Simulation summary

second transition state in the aqueous cleavage of the Si-N bond of Si(NH2)3-NHSiH3 (a cluster model of silicon nitride) by F⁻, 3 further explicit waters, etchant at 1 mol/L, associative path; at this point: H transfer by B3LYP-D4/C-PCM → length of the Si–N bond to the leaving group 1.984 Å, modulus of the imaginary frequency ω_i 760 cm-1
Si(NH₂)(OH)₂-NHSiH₃ in water, starting structure, before any attack on the bond at the dash by B3LYP-D4/C-PCM → length of the Si–N bond to the leaving group 1.712 Å
the fifth transition state in the aqueous cleavage of the Si-N bond of Si(NH2)F2-NHSiH3 (a cluster model of silicon nitride) by F⁻, 3 further explicit waters, etchant at 1 mol/L, associative path; at this point: H transfer by B3LYP-D4/C-PCM → length of the Si–N bond to the leaving group 1.899 Å, modulus of the imaginary frequency ω_i 866 cm-1
the second transition state in the aqueous cleavage of the Si-N bond of SiF3-NHSiH3 (a cluster model of silicon nitride) by water, 3 further explicit waters, in pure water, associative path; at this point: H transfer by B3LYP-D4/C-PCM → length of the Si–N bond to the leaving group 1.718 Å, modulus of the imaginary frequency ω_i 274 cm-1